Calculated properties

Ir$_{4}$Mg$_{3}$V [P4/mmm, no. 123] was studied in r2SCAN, where its wavelength of the reflectance dip equals 670 nm and its reflectance at the dip minimum equals 54 %.